DFT results

low-density a-InGaZnO4 model with ρ = 4.75 g·cm⁻³, O atom (bonded to 2 In and 1 Zn; to 3 In without the defect; 2.48 Å from the defect) at interstitial H (charge -1; as a hydroxyl; nearest metals Ga at 2.4 Å, In at 2.5 Å, Zn at 2.7 Å, In at 2.9 Å and In at 3.0 Å)
functional: r²SCAN
remark: such values missed their lab check; a learned potential made the glass; metals trap two of the electrons, and in HSE06 such forms are almost never as stable as charge +1
quadrupole coupling C_Q of ¹⁷O: 4.89 MHz
field-gradient asymmetry η: 0.81